Calculations on an extra Sr atom in fluorosilicate glass (SiOF) with 7% F (charge 0, mean over cells' lowest sites) with r2SCAN meta-GGA (remark: this method missed its lab check; the glass is a bond-switching model) yield a distance from Sr to its nearest atom of 2.23 Å.